formula  space group  case  functional  remark  result
Cl-doped Cu(100) (one substitutional dopant, site 5.4 Å below the surface)  -  -  BEEF-vdW on rescaled rev-vdW-DF2 geometries  the same calculation in rev-vdW-DF2 missed its lab check on pure metals  E_f(Cl_Cu) vs. HCl(g) − 0.5 H2(g) and solid Cu 2.16 eV
pristine Ru(0001)  -  reaction Ru(EtCp)2 → C14H17Ru* + H* (by C-H scission; Ru(EtCp)2 = bis(ethylcyclopentadienyl)ruthenium) at a full inhibitor layer of ethanethiol (bound by EtSH → C2H5S* + ½ H2; 6.3 per nm²), 1.57 nm² surface unit cell  rev-vdW-DF2//r2SCAN+rVV10  not checked against measurements; a higher saddle may lie on the way; an unconfirmed saddle  E_TS − E(separated reactants) 2.43 eV; activation energy from the adsorbed state 3.02 eV; increase in TS energy caused by the inhibitor, relative to the uninhibited surface, each at its best site 4.27 eV
the gas-phase dissociative electron attachment e⁻ + GeMe3(NMe2) → GeMe2(NMe2)⁻ + CH3  -  -  ωB97M-V//ωB97X-D3(BJ)  not checked against measurements  reaction threshold energy from thermochemistry at 0 K 1.97 eV
step from cyclo[CCCH2CH2CCHCHCH2]* and O* (initial state) to cyclo[CCCH2CHCCHCHCH2]* and OH* (final state) on the Rh(211) facet  -  -  harmonic transition-state theory on rev-vdW-DF2  this method missed its lab check on barriers  base-10 logarithm of the per-site forward rate constant in s⁻¹ at 200 °C and unit coverages 1.2; base-10 logarithm of the per-site forward rate constant in s⁻¹ at 300 °C and unit coverages 3.2; base-10 logarithm of the per-site forward rate constant in s⁻¹ at 400 °C and unit coverages 4.7; 300 °C reverse rate constant per site at unit coverages, log10(k/s⁻¹) 0.7
α-Al2O3  R-3c  Fe on Al's site, neutral, 5 unpaired electrons, 1e20 defects/cm³, averaged over directions  PBEsol (partly with r2SCAN force constants) + T-matrix and Boltzmann transport  the same calculation in r2SCAN missed its lab check; leaves out scattering by the defect's spin or reorientation  phonon heat conductivity at a temperature of 200 K 55.5 W/mK; phonon heat conductivity at a temperature of 400 K 22.7 W/mK; phonon heat conductivity at a temperature of 600 K 14.9 W/mK
bare Al(111)  -  C atom (bonded to 2 C and O, and to Al of the surface) of intact adsorbed acetylacetone (enol), coverage 0.91 per nm²  PBEsol ΔSCF on r2SCAN+rVV10 geometries  its lab check passed, but had no case like this  C 1s XPS peak position on a Fermi-referenced binding-energy scale calibrated with one measured line 285.63 eV
CH3CH2CH3(a) → CH3CHCH3(a) + H(a) on CoSi(100)-Co/Si  -  -  optB88-vdW//rev-vdW-DF2  the same calculation in rev-vdW-DF2 missed its lab check  forward barrier E_a,fwd, referenced to the adsorbed reactant 0.78 eV; transition-state level on the energy profile, with the gas-phase reactant as zero 0.24 eV
gas-phase dissociation GaMe(PH3) → Ga(PH3) + CH3  -  -  B2GP-PLYP-D3(BJ)//ωB97X-D3(BJ)  not checked against measurements  bond dissociation energy at 0 K 2.53 eV